Simulation summary

magnesium mercury technetium telluride Mg8Hg7TcTe16 (space group R3m, #160) / r²SCAN+rVV10 / formation enthalpy: -0.5 eV per atom
BeGeP2 (space group I-42d, #122) / r²SCAN+rVV10 / formation enthalpy: -0.3 eV per atom
B2TeF6 (space group P21, #4) / r²SCAN+rVV10 / formation enthalpy: -2.6 eV per atom
ScRe3Al8 intermetallic (space group P6/mmm, #191), (10-11) surface / r²SCAN / E_surf: 1.4 J/m2
cesium silver zirconium sulfide CsAgZrS3 (space group Cmcm, #63), elements: metals / r²SCAN / minimum site-exchange energy of two unlike atoms: 0.72 eV
gallium aluminum oxide Ga4Al2O9 (space group C2/m, #12) / HSE06 / calculated Eg (direct): 4.91 eV / calculated Eg (with SOC): 4.79 eV / density ρ: 5.18 g/cm3 / decomposition energy (negative if stable): 22 meV/atom
ordered Ba0.5Sr0.5I2 (space group P212121, #19), (110) surface / r²SCAN+rVV10 / E_surf: 0.3 J/m2
BaFeO2F (space group P3121, #152) / HSE06 / formation enthalpy: -2.7 eV per atom